According to rSCAN, B4PAsSb2 (space group R3m, #160) has a formation enthalpy of 0.14 eV atom⁻¹.

According to r2SCAN meta-GGA, BeCu2SiS4 (space group I-42m, #121) (+3% biaxial strain in (100), no Poisson relaxation) has an average nearest-neighbor distance of 2.221 Å, a minimum distance from Si to its nearest neighbors of 2.184 Å and a longest Si–neighbour distance in the first coordination sphere of 2.184 Å.

At the DFT (PBEsol) level, MgZn4S4Te (space group P1, #1) shows an atomic volume of 21.4 A^3/atom.

At the DFT-LDA level, ZrTeS4 (space group P2/m, #10) (under +5.4% shear between [100] and [010]) shows a lowest optical phonon frequency at Γ (imaginary shown as negative) of 55.20 cm-1.

According to DFT-LDA, Sr2AuAs (space group R3m, #160) (remark: doubtful: the gap is so narrow that the bands may be crossed or inverted) has a calculated smallest valence-to-conduction band gap at the same k-point of 0.301 eV.

According to r²SCAN+D4, LiSr2CuO4 (space group P4/mmm, #123) has an orientationally averaged effective hole mass (harmonic average) of 1.031 m_e.

According to r2SCAN meta-GGA, CaBeGe (space group F-43m, #216) has an electron effective mass m* of 0.39 m_e.

At the OFR2 level, Mg2SiS4 (space group Fd-3m) shows a formation enthalpy of -1.11 eV atom⁻¹.